Calculated properties

B3 O9 Sr3 Y1 (space group R-3, no. 148), free holes by HSE06+SOC (remark: The holes are so heavy that they may hop rather than move in bands, which the calculation assumes) -> thermopower S with 1e+18 carriers/cm³ at 600 K 816 μV K⁻¹, thermopower S with 1e+19 carriers/cm³ at 600 K 618 μV K⁻¹, thermopower S with 1e+20 carriers/cm³ at 600 K 419 μV K⁻¹, thermopower S with 1e+21 carriers/cm³ at 600 K 218 μV K⁻¹
Ir1 Sc1 Si1 (space group Pnma, no. 62), electron carriers by r2SCAN+SOC (remark: The undoped crystal's own electrons and holes change the coefficient by 10 μV/K or more up to 10²¹ per cm³ at 300 K, up to 10²¹ at 600 K and up to 10²¹ at 900 K, and the second set's often at heavier doping and lower temperature too. Those values hang on the overlap, and on giving electrons and holes the same relaxation time. HSE06 gives these bands no gap) -> thermopower S with 1e+18 carriers/cm³ at 600 K -10 μV K⁻¹, thermopower S with 1e+19 carriers/cm³ at 600 K -10 μV K⁻¹, thermopower S with 1e+20 carriers/cm³ at 600 K -10 μV K⁻¹, thermopower S with 1e+21 carriers/cm³ at 600 K -16 μV K⁻¹